Calculated properties

Q: What does PBEsol on HSE06 geometries give for Mg on Hf's site next to Sn on Hf's site in monoclinic HfO2 (space group P21/c) (charge -1, spin 1/2, about C1 symmetry, nucleus: O with 1 Hf at 2.17 Å, 1 Mg at 2.17 Å and 1 Sn at 2.21 Å, with the most spin) (remark: this charge is never the stable one)?
A: The isotropic ¹⁷O hyperfine coupling a is -20.2 MHz, the axial ¹⁷O hyperfine coupling b (A∥ = a + 2b) is -85.6 MHz, the quadrupole coupling eQVzz/h of ¹⁷O is -8.68 MHz and the net spin on the atom (in its Voronoi cell) is 0.592 electrons.